Simulation summary

Ba2SrNdRu2Ta2O12 (space group P42/nnm) was studied in r2SCAN (remark: 4f moments left out; the magnetic order is undecided), where its magnetic moment per atom equals 0.05 μB per atom.
Within r2SCAN, orthorhombic Mo3Lu2O12 is found to have a magnetic moment per atom of 0.00 μB per atom.
Li3YPt2In2 (space group P-4m2) was studied in PBEsol, where its magnetic moment per atom equals 0.00 μB per atom.
Within r2SCAN, orthorhombic ZnNiSb (space group Pnma, #62) is found to have a magnetic moment per atom of 0.00 μB per atom.
Within r2SCAN, tetragonal Sn2Pt4La7 (space group I4cm, #108) is found to have a magnetic moment per atom of 0.04 μB per atom.
Within PBEsol, rhombohedral Ti8C3N4 (space group R-3m, #166) is found to have a magnetic moment per atom of 0.00 μB per atom.
tetragonal CdMg4S5 (space group I-4m2, #119) was studied in r2SCAN, where its magnetic moment per atom equals 0.00 μB per atom.
Within r2SCAN, Hf2V2O9 (space group Cmce) is found to have a magnetic moment per atom of 0.00 μB per atom.
orthorhombic CsPS4 (space group C222_1, #20) was studied in r²SCAN+rVV10, where its magnetic moment per atom equals 0.00 μB per atom.
monoclinic Bi2Ba2O5 (space group P2_1/c, #14) was studied in HSE06, where its magnetic moment per atom equals 0.00 μB per atom.
Within HSEsol, tetragonal CdCuLiSiSe4 (space group I-4, #82) is found to have a magnetic moment per atom of 0.00 μB per atom.
Within HSE06, triclinic Ti3Mg4O10 (space group P-1, #2) is found to have a magnetic moment per atom of 0.00 μB per atom.
Within HSE06, monoclinic Hf2CuLiN2Se2 (space group P2/m, #10) is found to have a magnetic moment per atom of 0.00 μB per atom.
Within r2SCAN, BaAg2Al3 (space group P6/mmm) is found to have a magnetic moment per atom of 0.00 μB per atom.
Within r2SCAN, cubic OsGe (space group P2_13, #198) is found to have a magnetic moment per atom of 0.00 μB per atom.
MgGa2Te4 (space group I-4) was studied in HSE06, where its magnetic moment per atom equals 0.00 μB per atom.